DFT-PBEsol predicts that LiFeHf<sub>2</sub>O<sub>6</sub> (space group R3, no. 146) has an elastic Debye temperature θ<sub>D</sub> of 417.0 K.

DFT-PBEsol predicts that SrCuNiF<sub>6</sub> (space group C2, no. 5) has an elastic Debye temperature θ<sub>D</sub> of 325.1 K.

DFT-PBEsol predicts that BaGaSnSb3 (space group P21/m) has an elastic Debye temperature θ<sub>D</sub> of 165.5 K.

MACE-MPA-0 (machine-learned potential) gives ScURe<sub>4</sub> (space group P6<sub>3</sub>mc, no. 186) an elastic Debye temperature θ<sub>D</sub> of 171.4 K.

DFT-PBEsol predicts that La<sub>3</sub>Pd<sub>2</sub>Au<sub>3</sub> (space group Cmcm, no. 63) has an elastic Debye temperature θ<sub>D</sub> of 176.1 K.

DFT-PBEsol gives WRhPtNi (space group I-4m2, no. 119) an elastic Debye temperature θ<sub>D</sub> of 407.2 K.

DFT-PBEsol gives CaYAl<sub>2</sub>Si<sub>2</sub> (space group C2/m, no. 12) an elastic Debye temperature θ<sub>D</sub> of 482.4 K.

DFT-PBEsol gives Ti2GeN (space group R-3m) an elastic Debye temperature θ<sub>D</sub> of 432.9 K.

PET-OMAD-S (machine-learned potential) gives Ta2W4GaB7 (space group C2) an elastic Debye temperature θ<sub>D</sub> of 490.9 K.

DFT (LDA) gives Sr<sub>2</sub>SnPbH<sub>12</sub> (space group R-3, no. 148) an elastic Debye temperature θ<sub>D</sub> of 307.0 K.

PET-MAD-S 1.6 (machine-learned potential) predicts that TaMo<sub>3</sub>C<sub>4</sub> (space group Pm-3m, no. 221) has an elastic Debye temperature θ<sub>D</sub> of 459.9 K.

DFT-PBEsol gives CsCuCdSe<sub>2</sub> (space group Cmme, no. 67) an elastic Debye temperature θ<sub>D</sub> of 142.8 K.

PET-MAD-S 1.6 (machine-learned potential) gives ordered In<sub>0.6</sub>Al<sub>0.4</sub>P (space group Cm, no. 8) an elastic Debye temperature θ<sub>D</sub> of 351.8 K.

DFT-PBEsol gives Ag<sub>3</sub>In<sub>2</sub>Sn<sub>2</sub> (space group C2/m, no. 12) an elastic Debye temperature θ<sub>D</sub> of 131.8 K.

DFT-PBEsol gives MgLi<sub>2</sub>SiSTe<sub>3</sub> (space group Cm, no. 8) an elastic Debye temperature θ<sub>D</sub> of 199.0 K.

MACE-MPA-0+D3(BJ) (machine-learned potential) gives In<sub>4</sub>GaAs<sub>4</sub>Sb (space group Cm, no. 8) an elastic Debye temperature θ<sub>D</sub> of 210.0 K.

PET-OMat-S (machine-learned potential) gives Ag<sub>7</sub>Au<sub>2</sub>Cu (space group Pm, no. 6) an elastic Debye temperature θ<sub>D</sub> of 171.8 K.

PBEsol+D3 predicts that GaAl<sub>3</sub>P<sub>2</sub>As<sub>2</sub> (space group Amm2, no. 38) has an elastic Debye temperature θ<sub>D</sub> of 417.0 K.

DFT-HSE06 gives SnGe2SiSeS7 (space group P1) an elastic Debye temperature θ<sub>D</sub> of 233.3 K.

PET-OMAD-S (machine-learned potential) gives Sr<sub>2</sub>Pd<sub>6</sub>Ga (space group C2/m, no. 12) an elastic Debye temperature θ<sub>D</sub> of 255.9 K.

DFT-PBEsol gives Ca<sub>2</sub>Fe<sub>2</sub>Ge<sub>2</sub>N (space group C2/m, no. 12) an elastic Debye temperature θ<sub>D</sub> of 436.4 K.

DFT-PBEsol predicts that CsMgBi (space group P4/nmm, no. 129) has an elastic Debye temperature θ<sub>D</sub> of 141.3 K.

PBE0 predicts that Cs<sub>2</sub>CaZn<sub>2</sub>Se<sub>2</sub>S<sub>2</sub> (space group C2/m, no. 12) has an elastic Debye temperature θ<sub>D</sub> of 213.9 K.

MACE-MPA-0 (machine-learned potential) gives V3Nb2Cr2 (space group C2/m) an elastic Debye temperature θ<sub>D</sub> of 329.2 K.